Relaxed structures from a DFT study of a Ge vacancy near the interface of pseudomorphic Ge on Si(001)

They can include metastable forms and reference structures, such as a clean host or a free molecule. Learned potentials proposed many of the starting structures, and made any amorphous part.

A periodic cell (Ge119Si120, charge -3, net moment 1 μB), relaxed in r2SCAN:
239
Lattice="12.174 0 0 0 12.174 0 0 0 33.8162" pbc="T T T"
Ge 7.913 0.612 0.734
Ge 11.559 1.838 0.726
Ge 3.041 3.046 0.713
Ge 6.698 4.254 0.726
Ge 10.345 5.479 0.734
Ge 1.821 6.701 0.731
Ge 5.477 7.915 0.729
Ge 9.128 9.133 0.733
Ge 0.606 10.35 0.729
Ge 4.262 11.565 0.731
Ge 12.165 0.011 2.184
Ge 3.653 1.228 2.183
Ge 7.297 2.432 2.207
Ge 10.959 3.659 2.208
Ge 2.429 4.863 2.183
Ge 6.091 6.08 2.184
Ge 9.732 7.305 2.202
Ge 1.219 8.529 2.201
Ge 4.864 9.736 2.201
Ge 8.525 10.96 2.202
Ge 1.817 0.634 3.628
Ge 4.265 5.457 3.628
Ge 5.469 1.811 3.667
Ge 9.128 3.046 3.664
Ge 0.614 4.281 3.668
Ge 7.903 6.697 3.662
Ge 11.56 7.922 3.661
Ge 3.042 9.133 3.67
Ge 6.697 10.344 3.66
Ge 10.355 11.568 3.663
Ge 9.723 1.21 5.125
Ge 1.215 2.444 5.117
Ge 4.868 3.647 5.117
Ge 8.534 4.881 5.126
Ge 0.037 6.122 5.137
Ge 3.672 7.269 5.087
Ge 7.29 8.519 5.133
Ge 10.969 9.745 5.134
Ge 2.412 10.996 5.087
Ge 6.048 12.144 5.135
Ge 7.88 0.59 6.582
Ge 11.559 1.816 6.58
Ge 3.042 3.045 6.589
Ge 6.699 4.274 6.58
Ge 10.378 5.501 6.582
Ge 1.864 6.776 6.612
Ge 5.438 7.949 6.595
Ge 9.129 9.132 6.585
Ge 0.648 10.315 6.597
Ge 4.222 11.49 6.61
Ge 3.586 1.177 8.029
Ge 7.279 2.43 8.032
Ge 10.979 3.66 8.032
Ge 2.498 4.912 8.03
Ge 6.11 6.113 8.03
Ge 9.896 7.364 8.05
Ge 8.362 10.9 8.05
Ge 12.148 12.151 8.031
Ge 1.707 8.713 8.126
Ge 4.379 9.551 8.121
Ge 5.431 1.816 9.481
Ge 9.129 3.045 9.476
Ge 0.653 4.274 9.481
Ge 7.988 6.741 9.472
Ge 11.831 8.008 9.468
Ge 6.426 10.257 9.466
Ge 10.27 11.522 9.472
Ge 1.819 0.471 9.559
Ge 4.266 5.619 9.56
Ge 3.55 7.713 10.695
Ge 2.531 10.55 10.697
Ge 9.717 1.2 10.927
Ge 1.229 2.4 10.907
Ge 4.855 3.689 10.908
Ge 8.541 4.889 10.927
Ge 0.084 6.124 10.939
Ge 7.248 8.514 10.945
Ge 11.008 9.749 10.946
Ge 6 12.139 10.938
Ge 1.964 6.748 12.339
Ge 5.373 7.861 12.349
Ge 4.12 11.515 12.338
Ge 7.872 0.585 12.368
Ge 11.565 1.822 12.378
Ge 3.042 3.045 12.388
Ge 6.693 4.267 12.378
Ge 10.386 5.504 12.368
Ge 9.128 9.132 12.356
Ge 0.71 10.401 12.351
Ge 3.641 1.192 13.823
Ge 7.294 2.427 13.828
Ge 10.964 3.661 13.828
Ge 2.444 4.897 13.823
Ge 6.075 6.095 13.837
Ge 9.735 7.313 13.834
Ge 1.215 8.527 13.808
Ge 4.869 9.735 13.807
Ge 8.523 10.95 13.835
Ge 0.008 12.168 13.837
Ge 1.822 0.621 15.303
Ge 5.464 1.819 15.286
Ge 9.13 3.044 15.281
Ge 0.621 4.27 15.286
Ge 4.263 5.467 15.304
Ge 7.908 6.692 15.291
Ge 11.574 7.921 15.283
Ge 3.042 9.131 15.278
Ge 6.684 10.342 15.283
Ge 10.351 11.571 15.292
Ge 9.737 1.221 16.756
Ge 1.216 2.444 16.764
Ge 4.869 3.644 16.765
Ge 8.521 4.867 16.756
Ge 12.17 6.09 16.753
Ge 3.65 7.309 16.753
Ge 7.303 8.522 16.754
Ge 10.956 9.74 16.755
Ge 2.434 10.953 16.753
Ge 6.088 12.172 16.753
Si 7.91 0.613 18.163
Si 11.564 1.829 18.165
Si 3.043 3.045 18.171
Si 6.695 4.259 18.165
Si 10.348 5.476 18.163
Si 1.825 6.697 18.159
Si 5.476 7.913 18.161
Si 9.129 9.132 18.16
Si 0.609 10.35 18.161
Si 4.259 11.566 18.159
Si 12.172 0 19.519
Si 3.651 1.215 19.522
Si 7.303 2.436 19.523
Si 10.956 3.653 19.523
Si 2.433 4.873 19.522
Si 6.087 6.088 19.519
Si 9.738 7.304 19.517
Si 1.216 8.522 19.518
Si 4.869 9.74 19.518
Si 8.521 10.958 19.518
Si 1.824 0.609 20.884
Si 5.476 1.827 20.886
Si 9.129 3.044 20.886
Si 0.609 4.262 20.885
Si 4.261 5.481 20.884
Si 7.913 6.697 20.883
Si 11.564 7.913 20.882
Si 3.043 9.131 20.881
Si 6.695 10.35 20.881
Si 10.347 11.566 20.883
Si 6.086 0.001 22.246
Si 9.738 1.218 22.247
Si 1.217 2.435 22.247
Si 4.867 3.654 22.247
Si 8.52 4.871 22.247
Si 12.172 6.088 22.246
Si 3.652 7.306 22.246
Si 7.304 8.524 22.245
Si 10.955 9.739 22.245
Si 2.433 10.956 22.245
Si 7.912 0.61 23.608
Si 11.564 1.827 23.608
Si 3.042 3.045 23.609
Si 6.694 4.263 23.608
Si 10.346 5.48 23.608
Si 1.825 6.697 23.607
Si 5.478 7.915 23.607
Si 9.129 9.132 23.607
Si 0.607 10.348 23.607
Si 4.259 11.566 23.607
Si 12.173 0 24.97
Si 3.651 1.218 24.97
Si 7.303 2.436 24.969
Si 10.955 3.653 24.97
Si 2.433 4.871 24.97
Si 6.085 6.089 24.97
Si 9.737 7.306 24.969
Si 1.216 8.523 24.97
Si 4.868 9.741 24.969
Si 8.521 10.958 24.97
Si 1.825 0.61 26.332
Si 5.477 1.828 26.333
Si 9.129 3.045 26.332
Si 0.607 4.263 26.333
Si 4.259 5.481 26.332
Si 7.911 6.698 26.332
Si 11.563 7.914 26.332
Si 3.042 9.132 26.332
Si 6.694 10.35 26.332
Si 10.347 11.567 26.332
Si 6.085 0.001 27.694
Si 9.738 1.219 27.694
Si 1.216 2.436 27.694
Si 4.867 3.654 27.694
Si 8.52 4.871 27.694
Si 12.172 6.089 27.694
Si 3.651 7.307 27.695
Si 7.303 8.524 27.694
Si 10.954 9.74 27.694
Si 2.433 10.957 27.695
Si 7.912 0.611 29.055
Si 11.564 1.827 29.055
Si 3.042 3.046 29.056
Si 6.693 4.264 29.055
Si 10.345 5.48 29.055
Si 1.824 6.698 29.056
Si 5.477 7.917 29.056
Si 9.128 9.133 29.057
Si 0.606 10.348 29.056
Si 4.259 11.567 29.056
Si 12.17 0 30.418
Si 3.65 1.219 30.418
Si 7.301 2.437 30.416
Si 10.955 3.654 30.416
Si 2.433 4.872 30.418
Si 6.086 6.091 30.418
Si 9.736 7.306 30.419
Si 1.215 8.523 30.421
Si 4.868 9.742 30.421
Si 8.52 10.959 30.419
Si 1.823 0.608 31.78
Si 5.477 1.827 31.781
Si 9.128 3.046 31.778
Si 0.606 4.264 31.781
Si 4.26 5.483 31.78
Si 7.912 6.697 31.785
Si 11.561 7.914 31.783
Si 3.041 9.133 31.784
Si 6.695 10.351 31.784
Si 10.345 11.568 31.785
Si 6.087 0.003 33.142
Si 9.735 1.224 33.139
Si 1.212 2.435 33.133
Si 4.87 3.656 33.133
Si 8.522 4.868 33.139
Si 12.17 6.088 33.141
Si 3.649 7.306 33.141
Si 7.303 8.524 33.141
Si 10.954 9.741 33.141
Si 2.434 10.959 33.141

A periodic cell (Ge119Si120, charge -2), relaxed in r2SCAN:
239
Lattice="12.174 0 0 0 12.174 0 0 0 33.8162" pbc="T T T"
Ge 7.915 0.611 0.733
Ge 11.556 1.837 0.722
Ge 3.043 3.044 0.712
Ge 6.697 4.254 0.723
Ge 10.344 5.477 0.734
Ge 1.819 6.701 0.728
Ge 5.48 7.913 0.729
Ge 9.128 9.133 0.729
Ge 0.607 10.349 0.728
Ge 4.26 11.565 0.729
Ge 12.163 0.011 2.18
Ge 3.654 1.228 2.183
Ge 7.298 2.432 2.204
Ge 10.958 3.656 2.206
Ge 2.428 4.862 2.179
Ge 6.092 6.079 2.185
Ge 9.729 7.305 2.198
Ge 1.22 8.528 2.199
Ge 4.864 9.736 2.196
Ge 8.528 10.958 2.2
Ge 1.814 0.636 3.623
Ge 4.263 5.453 3.623
Ge 5.472 1.811 3.665
Ge 9.126 3.045 3.663
Ge 0.613 4.277 3.663
Ge 7.903 6.696 3.663
Ge 11.557 7.921 3.654
Ge 3.044 9.132 3.666
Ge 6.697 10.344 3.655
Ge 10.356 11.568 3.662
Ge 9.722 1.21 5.124
Ge 1.216 2.443 5.116
Ge 4.868 3.646 5.115
Ge 8.534 4.879 5.127
Ge 0.028 6.117 5.126
Ge 3.674 7.267 5.082
Ge 7.287 8.523 5.13
Ge 10.969 9.742 5.131
Ge 2.41 10.997 5.08
Ge 6.052 12.145 5.131
Ge 7.88 0.591 6.582
Ge 11.559 1.814 6.577
Ge 3.043 3.043 6.589
Ge 6.695 4.277 6.579
Ge 10.378 5.498 6.583
Ge 1.859 6.763 6.595
Ge 5.435 7.952 6.594
Ge 9.128 9.133 6.582
Ge 0.649 10.314 6.591
Ge 4.222 11.496 6.6
Ge 3.591 1.176 8.029
Ge 7.277 2.433 8.031
Ge 10.982 3.657 8.033
Ge 2.494 4.911 8.028
Ge 6.113 6.121 8.03
Ge 9.897 7.365 8.046
Ge 8.359 10.899 8.048
Ge 12.144 12.144 8.029
Ge 1.702 8.696 8.101
Ge 4.37 9.561 8.111
Ge 1.824 0.452 9.549
Ge 5.428 1.83 9.483
Ge 9.128 3.045 9.476
Ge 0.657 4.26 9.484
Ge 4.258 5.64 9.55
Ge 7.99 6.746 9.473
Ge 11.837 8.002 9.463
Ge 6.417 10.262 9.465
Ge 10.269 11.518 9.473
Ge 3.545 7.728 10.724
Ge 2.542 10.546 10.734
Ge 9.717 1.199 10.926
Ge 1.237 2.382 10.908
Ge 4.847 3.708 10.908
Ge 8.54 4.891 10.926
Ge 0.082 6.117 10.939
Ge 7.247 8.521 10.943
Ge 11.014 9.744 10.943
Ge 6.003 12.149 10.939
Ge 1.953 6.748 12.347
Ge 7.875 0.586 12.37
Ge 11.567 1.819 12.376
Ge 3.042 3.045 12.389
Ge 6.691 4.272 12.377
Ge 10.383 5.503 12.369
Ge 5.381 7.871 12.359
Ge 9.13 9.132 12.353
Ge 0.704 10.397 12.362
Ge 4.135 11.523 12.351
Ge 3.646 1.198 13.829
Ge 7.292 2.43 13.827
Ge 10.967 3.66 13.826
Ge 2.44 4.895 13.827
Ge 6.076 6.096 13.841
Ge 9.732 7.314 13.834
Ge 1.213 8.526 13.818
Ge 4.873 9.74 13.818
Ge 8.528 10.95 13.834
Ge 0.006 12.17 13.843
Ge 1.823 0.622 15.304
Ge 5.467 1.82 15.292
Ge 9.129 3.045 15.278
Ge 0.619 4.271 15.29
Ge 4.262 5.467 15.304
Ge 7.908 6.694 15.294
Ge 11.569 7.92 15.287
Ge 3.043 9.132 15.283
Ge 6.691 10.344 15.288
Ge 10.35 11.572 15.297
Ge 9.734 1.224 16.759
Ge 1.218 2.445 16.766
Ge 4.867 3.646 16.768
Ge 8.524 4.867 16.756
Ge 12.167 6.091 16.757
Ge 3.653 7.308 16.754
Ge 7.304 8.523 16.758
Ge 10.956 9.741 16.758
Ge 2.433 10.956 16.755
Ge 6.092 12.173 16.758
Si 7.911 0.615 18.168
Si 11.563 1.83 18.164
Si 3.042 3.045 18.174
Si 6.696 4.261 18.164
Si 10.347 5.476 18.166
Si 1.826 6.697 18.159
Si 5.477 7.913 18.164
Si 9.13 9.132 18.163
Si 0.609 10.351 18.164
Si 4.26 11.567 18.16
Si 12.17 0.002 19.52
Si 3.653 1.215 19.524
Si 7.301 2.437 19.526
Si 10.957 3.652 19.525
Si 2.432 4.874 19.523
Si 6.09 6.088 19.52
Si 9.737 7.305 19.521
Si 1.218 8.522 19.519
Si 4.868 9.741 19.519
Si 8.522 10.959 19.521
Si 1.823 0.609 20.883
Si 5.476 1.828 20.888
Si 9.129 3.045 20.886
Si 0.608 4.263 20.887
Si 4.261 5.48 20.883
Si 7.913 6.697 20.887
Si 11.565 7.913 20.882
Si 3.043 9.132 20.884
Si 6.694 10.35 20.882
Si 10.347 11.567 20.886
Si 6.087 0.001 22.247
Si 9.737 1.218 22.248
Si 1.218 2.435 22.247
Si 4.866 3.655 22.248
Si 8.522 4.871 22.248
Si 12.172 6.089 22.248
Si 3.653 7.306 22.246
Si 7.303 8.525 22.246
Si 10.957 9.739 22.246
Si 2.432 10.957 22.246
Si 7.912 0.609 23.61
Si 11.564 1.827 23.608
Si 3.042 3.045 23.61
Si 6.694 4.262 23.608
Si 10.347 5.48 23.61
Si 1.825 6.697 23.607
Si 5.478 7.915 23.609
Si 9.129 9.132 23.606
Si 0.608 10.348 23.609
Si 4.259 11.566 23.607
Si 12.172 0.001 24.97
Si 3.651 1.218 24.97
Si 7.302 2.436 24.97
Si 10.956 3.653 24.971
Si 2.432 4.872 24.97
Si 6.086 6.089 24.97
Si 9.736 7.306 24.97
Si 1.217 8.523 24.971
Si 4.867 9.741 24.97
Si 8.522 10.957 24.971
Si 1.825 0.609 26.331
Si 5.476 1.828 26.333
Si 9.128 3.045 26.331
Si 0.607 4.262 26.333
Si 4.259 5.481 26.331
Si 7.911 6.698 26.333
Si 11.563 7.914 26.331
Si 3.042 9.132 26.333
Si 6.694 10.349 26.331
Si 10.348 11.566 26.333
Si 6.086 0.001 27.694
Si 9.738 1.219 27.692
Si 1.216 2.435 27.694
Si 4.866 3.654 27.693
Si 8.52 4.87 27.694
Si 12.172 6.089 27.693
Si 3.652 7.306 27.695
Si 7.302 8.524 27.694
Si 10.955 9.739 27.695
Si 2.432 10.957 27.694
Si 7.912 0.61 29.054
Si 11.563 1.827 29.055
Si 3.042 3.045 29.056
Si 6.692 4.264 29.054
Si 10.346 5.479 29.054
Si 1.824 6.698 29.055
Si 5.478 7.916 29.057
Si 9.128 9.132 29.056
Si 0.607 10.347 29.056
Si 4.259 11.566 29.055
Si 12.17 0 30.416
Si 3.651 1.218 30.418
Si 7.301 2.436 30.414
Si 10.955 3.653 30.416
Si 2.432 4.872 30.417
Si 6.087 6.09 30.419
Si 9.736 7.305 30.416
Si 1.216 8.522 30.421
Si 4.867 9.742 30.419
Si 8.52 10.959 30.419
Si 1.822 0.607 31.778
Si 5.478 1.826 31.779
Si 9.127 3.045 31.775
Si 0.606 4.263 31.78
Si 4.259 5.483 31.778
Si 7.913 6.696 31.783
Si 11.561 7.913 31.781
Si 3.043 9.131 31.783
Si 6.694 10.351 31.782
Si 10.346 11.567 31.783
Si 6.088 0.002 33.142
Si 9.734 1.223 33.135
Si 1.213 2.433 33.132
Si 4.87 3.655 33.13
Si 8.522 4.867 33.138
Si 12.168 6.088 33.14
Si 3.65 7.305 33.142
Si 7.303 8.524 33.137
Si 10.955 9.739 33.139
Si 2.433 10.958 33.139

A periodic cell (Ge119Si120, charge -1, net moment 1 μB), relaxed in r2SCAN:
239
Lattice="12.174 0 0 0 12.174 0 0 0 33.8162" pbc="T T T"
Ge 7.914 0.613 0.728
Ge 11.556 1.838 0.72
Ge 3.042 3.045 0.708
Ge 6.702 4.253 0.72
Ge 10.343 5.476 0.728
Ge 1.821 6.699 0.725
Ge 5.479 7.913 0.725
Ge 9.129 9.132 0.723
Ge 0.605 10.351 0.725
Ge 4.262 11.565 0.725
Ge 12.164 0.013 2.178
Ge 3.655 1.228 2.177
Ge 7.303 2.433 2.202
Ge 10.954 3.657 2.202
Ge 2.428 4.861 2.176
Ge 6.094 6.077 2.178
Ge 9.726 7.304 2.189
Ge 1.218 8.528 2.192
Ge 4.866 9.736 2.192
Ge 8.531 10.96 2.189
Ge 1.817 0.639 3.618
Ge 4.267 5.45 3.618
Ge 11.554 7.918 3.643
Ge 6.703 10.345 3.643
Ge 5.472 1.815 3.656
Ge 9.129 3.045 3.666
Ge 0.611 4.274 3.656
Ge 7.903 6.695 3.657
Ge 3.042 9.132 3.657
Ge 10.355 11.568 3.657
Ge 9.729 1.208 5.127
Ge 1.214 2.444 5.114
Ge 4.869 3.646 5.114
Ge 8.529 4.882 5.127
Ge 0.019 6.114 5.113
Ge 3.673 7.266 5.07
Ge 7.293 8.527 5.119
Ge 10.964 9.737 5.119
Ge 2.411 10.998 5.07
Ge 6.065 12.15 5.113
Ge 7.88 0.597 6.58
Ge 11.568 1.805 6.582
Ge 3.042 3.045 6.586
Ge 6.689 4.285 6.582
Ge 10.378 5.493 6.58
Ge 1.854 6.751 6.573
Ge 5.437 7.959 6.573
Ge 9.129 9.132 6.58
Ge 0.647 10.305 6.573
Ge 4.23 11.513 6.573
Ge 3.601 1.176 8.023
Ge 7.277 2.441 8.03
Ge 10.981 3.649 8.03
Ge 2.483 4.913 8.023
Ge 6.113 6.144 8.025
Ge 9.898 7.362 8.041
Ge 8.359 10.902 8.041
Ge 12.144 12.12 8.025
Ge 1.699 8.678 8.072
Ge 4.385 9.585 8.072
Ge 1.847 0.394 9.528
Ge 5.419 1.866 9.481
Ge 9.129 3.045 9.477
Ge 0.665 4.223 9.481
Ge 4.237 5.696 9.528
Ge 7.99 6.755 9.473
Ge 11.845 7.982 9.455
Ge 6.412 10.282 9.456
Ge 10.267 11.509 9.473
Ge 3.516 7.741 10.814
Ge 2.567 10.525 10.815
Ge 6.003 0.002 10.934
Ge 9.723 1.196 10.923
Ge 1.251 2.333 10.911
Ge 4.833 3.757 10.911
Ge 8.535 4.894 10.923
Ge 0.081 6.088 10.934
Ge 7.248 8.54 10.936
Ge 11.009 9.724 10.936
Ge 7.879 0.592 12.367
Ge 11.569 1.808 12.375
Ge 3.042 3.045 12.383
Ge 6.688 4.282 12.376
Ge 10.379 5.498 12.367
Ge 1.914 6.732 12.379
Ge 5.4 7.902 12.376
Ge 9.129 9.132 12.358
Ge 0.683 10.361 12.377
Ge 4.17 11.532 12.379
Ge 3.643 1.21 13.841
Ge 7.291 2.435 13.823
Ge 10.967 3.655 13.823
Ge 2.441 4.88 13.84
Ge 6.066 6.098 13.842
Ge 9.73 7.309 13.834
Ge 8.528 10.955 13.835
Ge 0.017 12.166 13.843
Ge 1.194 8.513 13.851
Ge 4.89 9.751 13.851
Ge 1.824 0.622 15.312
Ge 5.474 1.822 15.295
Ge 9.129 3.045 15.276
Ge 0.61 4.268 15.294
Ge 4.26 5.468 15.312
Ge 7.902 6.697 15.293
Ge 11.55 7.914 15.31
Ge 3.042 9.132 15.29
Ge 6.708 10.35 15.31
Ge 10.355 11.568 15.293
Ge 6.094 0.005 16.766
Ge 9.738 1.224 16.754
Ge 1.213 2.445 16.77
Ge 4.87 3.645 16.77
Ge 8.52 4.866 16.753
Ge 12.164 6.085 16.766
Ge 3.648 7.309 16.762
Ge 7.309 8.52 16.769
Ge 10.948 9.744 16.769
Ge 2.435 10.955 16.762
Si 7.917 0.616 18.169
Si 11.56 1.831 18.168
Si 3.042 3.045 18.174
Si 6.698 4.259 18.168
Si 10.341 5.474 18.169
Si 1.822 6.696 18.166
Si 5.476 7.913 18.167
Si 9.129 9.132 18.177
Si 0.607 10.351 18.167
Si 4.261 11.567 18.166
Si 12.17 0.002 19.523
Si 3.651 1.217 19.526
Si 7.306 2.438 19.529
Si 10.952 3.652 19.529
Si 2.433 4.873 19.526
Si 6.088 6.088 19.523
Si 9.738 7.303 19.527
Si 1.215 8.523 19.523
Si 4.869 9.741 19.523
Si 8.52 10.961 19.527
Si 1.823 0.61 20.886
Si 5.477 1.828 20.888
Si 9.129 3.045 20.893
Si 0.607 4.262 20.888
Si 4.261 5.48 20.886
Si 7.912 6.697 20.889
Si 11.565 7.913 20.888
Si 3.042 9.132 20.884
Si 6.693 10.351 20.888
Si 10.346 11.567 20.889
Si 6.085 0.002 22.25
Si 1.216 2.436 22.249
Si 4.868 3.654 22.249
Si -0.001 6.088 22.25
Si 3.652 7.307 22.247
Si 7.303 8.524 22.248
Si 10.955 9.74 22.248
Si 2.432 10.957 22.247
Si 9.738 1.218 22.252
Si 8.52 4.872 22.252
Si 7.911 0.61 23.611
Si 11.565 1.827 23.611
Si 3.042 3.045 23.61
Si 6.693 4.263 23.611
Si 10.347 5.48 23.611
Si 1.826 6.697 23.609
Si 5.477 7.915 23.609
Si 9.129 9.132 23.61
Si 0.607 10.349 23.609
Si 4.258 11.567 23.609
Si -0.001 0.001 24.971
Si 3.65 1.219 24.971
Si 7.302 2.436 24.972
Si 10.956 3.654 24.972
Si 2.433 4.871 24.971
Si 6.085 6.089 24.971
Si 9.738 7.306 24.971
Si 1.216 8.523 24.971
Si 4.868 9.741 24.971
Si 8.52 10.958 24.972
Si 1.825 0.609 26.332
Si 5.476 1.827 26.332
Si 9.129 3.045 26.332
Si 0.608 4.263 26.332
Si 4.259 5.481 26.332
Si 7.911 6.698 26.332
Si 11.564 7.915 26.331
Si 3.042 9.132 26.332
Si 6.694 10.349 26.332
Si 10.347 11.566 26.332
Si 6.085 0.001 27.693
Si 9.738 1.219 27.693
Si 1.216 2.436 27.693
Si 4.867 3.654 27.693
Si 8.52 4.871 27.693
Si -0.001 6.089 27.693
Si 3.651 7.306 27.694
Si 7.303 8.524 27.694
Si 10.955 9.74 27.694
Si 2.433 10.957 27.694
Si 7.912 0.61 29.053
Si 11.564 1.827 29.053
Si 3.042 3.045 29.055
Si 6.693 4.263 29.053
Si 10.346 5.48 29.053
Si 1.825 6.697 29.055
Si 5.477 7.916 29.055
Si 9.129 9.132 29.055
Si 0.607 10.348 29.055
Si 4.259 11.566 29.055
Si 12.171 0 30.415
Si 3.65 1.218 30.416
Si 7.301 2.436 30.412
Si 10.956 3.654 30.413
Si 2.434 4.871 30.416
Si 6.087 6.09 30.415
Si 9.737 7.305 30.416
Si 1.216 8.522 30.418
Si 4.868 9.742 30.418
Si 8.52 10.958 30.416
Si 1.822 0.608 31.777
Si 5.478 1.826 31.777
Si 9.129 3.045 31.771
Si 0.606 4.264 31.777
Si 4.261 5.482 31.776
Si 7.913 6.697 31.779
Si 11.563 7.913 31.779
Si 3.042 9.132 31.781
Si 6.695 10.351 31.779
Si 10.345 11.567 31.779
Si 6.088 0.003 33.138
Si 9.734 1.223 33.132
Si 1.212 2.435 33.13
Si 4.872 3.655 33.129
Si 8.523 4.867 33.132
Si 12.169 6.087 33.137
Si 3.65 7.305 33.137
Si 7.302 8.524 33.134
Si 10.956 9.74 33.135
Si 2.433 10.959 33.137
